Crystal, System, Method, Remark, In 3d binding energy relative to the average for indium in the defect-free film [eV]
amorphous 4:1:1 indium-gallium-zinc oxide, "In atom (with a share of the trapped electrons; neighbours O at 2.08, 2.15 and 2.16 Å; nearest metal Zn at 2.74 Å; 1.78 Å from the defect) at an O vacancy with one H 4.2 Å away (charge -1; as H on metal; the missing O was bonded to 1 In and 2 Ga; the metals nearest to the vacant site are Zn at 1.7 Å, In at 1.8 Å, In at 2.3 Å, In at 2.4 Å and Ga at 3.5 Å)", LAK ΔSCF on r2SCAN geometries, "not checked against measurements; a learned potential made the glass; metals trap two of the electrons, and in HSE06 such forms are almost never as stable as charge +1; without the cell's charged background, about 0.2 eV higher per unit of positive charge", 0.08